When the reaction TiCp(NH)Cl3* → TiCp(NH)Cl2* + Cl* on N/Ti-terminated TiN(100) is calculated with rev-vdW-DF2 (remark: this method puts whole depositions too far uphill), the reaction energy for separately adsorbed reactants and products is 0.14 eV.
When the elementary step CH3CHCH2* → CH3CHCH* + H* at the Al/Rh-terminated (110) surface of RhAl is calculated with rev-vdW-DF2 (remark: not checked against measurements), the reaction energy for separately adsorbed reactants and products is 0.16 eV.
We ran RPBE//r2SCAN+rVV10 on the reaction Ti(NMe2)4 → Ti(NMe2)3* + NMe2* (Ti(NMe2)4 = tetrakis(dimethylamido)titanium) on bare Co(0001) (0.84 nm² cell) (remark: not checked against measurements) and found that its adsorbed-product state energy with respect to the isolated reactants is 1.33 eV.
We ran rev-vdW-DF2 on the reaction cyclo[C(CCH2)CHCH(O)CHCH]* + O* → cyclo[C(CCH)CHCH(O)CHCH]* + OH* on Ru(10-11) (remark: not checked against measurements) and found that its reaction energy for separately adsorbed reactants and products is 0.21 eV.
We ran HSE06-D3(BJ)//r2SCAN+rVV10 on the reaction [C2H3O2]* + HfCl4 → Cl* + [C2H3O2]HfCl3* at a full inhibitor layer of acetic acid (bound by AcOH + OH* → C2H3O2* + H2O; 5.7 per nm²), less one molecule per cell, on wurtzite CoO(0001) with 5.7 bridging OH per nm² (a model of cobalt's native oxide) (1.40 nm² cell) (remark: not checked against measurements; other bonds change too) and found that its adsorbed-product state energy with respect to the isolated reactants is -1.97 eV.
When the cyclo[CH(SiI3)CHCHCHCH](a) → Cp(a) + SiI3(a) step on a Mo3Si(110) slab with Si termination is calculated with rev-vdW-DF2 (remark: not checked against measurements), the reaction energy for separately adsorbed reactants and products is -0.62 eV.
We ran HSE06-D3(BJ)//r2SCAN+rVV10 with a ωB97M-V cluster correction on the reaction Cl* + H* → HCl(g) (recombinative desorption) at neighbouring atoms of two dimers in one row (Ge-Cl and Ge-H) on otherwise H-covered Si(001)-2×1, with its top three layers of Ge (surface cell area 2.36 nm²) (remark: not checked against measurements; its electronic state is in doubt) and found that its E_rxn, adsorbed final state, no desorption is 2.79 eV and its desorption energy of the gaseous product is -0.32 eV.
When *CHCHCHCHCHO + *O → *CHCHCHCCHO + *OH on Cu(111) is calculated with rev-vdW-DF2 (remark: not checked against measurements), the reaction energy for separately adsorbed reactants and products is -0.06 eV.
We ran r2SCAN+rVV10//rev-vdW-DF2 on O atom transfer from adsorbed cyclo[C(CH2CH3)(O)CHCHCHCH] to the Rh(111) surface to leave adsorbed EtCp (remark: not checked against measurements; the slab's lower magnetic state isn't used) and found that its reaction energy for separately adsorbed reactants and products is -1.17 eV.
We ran RPBE//rev-vdW-DF2 on the reaction SiCl2* → SiCl* + Cl* on Ni/Si-terminated NiSi(111) precovered with 3.5 Cl per nm² (1.16 nm² cell) (remark: not checked against measurements) and found that its reaction energy for separately adsorbed reactants and products is -0.58 eV.
When WO(CH3)Cl3* dissociation into WOCl3* and CH3* on W(110) is calculated with RPBE//rev-vdW-DF2 (remark: this method puts whole depositions too far uphill), the reaction energy for separately adsorbed reactants and products is -1.31 eV.
We ran HSE06-D3(BJ)//r2SCAN+rVV10 on the etch step ClF3(g) → ClF2 (near the surface, with no covalent bond to it) + F (on 1 B), where the ClF2 is held as an anion (ClF3 breaking its Cl-F bond) on monolayer h-BN (1.35 nm² supercell) (remark: not checked against measurements; its electronic state is in doubt) and found that its energy change on forming the product from the separated reactants is 0.67 eV.
We ran RPBE//rev-vdW-DF2 on the reaction CHOH* → CH* + OH* on Al-terminated Al3Ta(110) (remark: not checked against measurements) and found that its reaction energy for separately adsorbed reactants and products is -1.81 eV.
We ran optB88-vdW//rev-vdW-DF2 on the reaction MoOF* → MoF* + O* on Mo(110) precovered with 7.1 N per nm² (1.12 nm² cell) (remark: this method puts whole depositions too far uphill; the layer rearranges into a higher form than its reference, and a lower one may exist) and found that its reaction energy for separately adsorbed reactants and products is -0.63 eV.
We ran r2SCAN+rVV10 on the reaction [C2H3O2]* + Ru(acac)3 → acac* + [C2H3O2]Ru(acac)2 (Ru(acac)3 = tris(acetylacetonato)ruthenium) at a full inhibitor layer of acetic acid (bound by AcOH + OH* → C2H3O2* + H2O; 0.7 per nm²) on SiOCH model surface of methylated a-SiO2 (2.8 Si-CH3/nm², 1.4 OH/nm²) (1.45 nm² surface unit cell) (remark: not checked against measurements; one patch of a glass that a learned potential made; the by-product is still bonded; the slab may have a lower form) and found that its E_rxn (isolated reactants to intermediate, byproduct retained) is 0.44 eV.
When the reaction Si-H* + SiCl4 → Si-SiCl3* + HCl on Si(110):H with one Si–H bond per top-layer atom (1.25 nm² surface unit cell) is calculated with rev-vdW-DF2//r2SCAN+rVV10 (remark: not checked against measurements), the adsorbed-product state energy with respect to the isolated reactants is 0.43 eV, the reaction energy from the separated reactants to the separated products is 0.64 eV and the desorption energy of the gaseous by-product is 0.21 eV.